First-principles data

[RPBE on rescaled rev-vdW-DF2 geometries] As-doped Ru(10-11) (one substitutional dopant, site 2.3 Å below the surface) (remark: the same calculation in rev-vdW-DF2 missed its lab check on pure metals): E_subst for As replacing Ru, with μ(As) = E(AsH3, gas) − (3/2)E(H2, gas) and μ(Ru) = E(solid Ru) per atom = 0.67 eV, ΔE_seg (this site minus the equivalent site at 4.4 Å depth) = 0.24 eV